DFT results

(112) TmNiIn₄ surface in Cmcm, No. 63 | DFT (r2SCAN) (remark: on (112), with the saddle 0.67 eV below the gas) | kinetic barrier to dissociative adsorption of H₂S gas with the r2SCAN meta-GGA 0.00 eV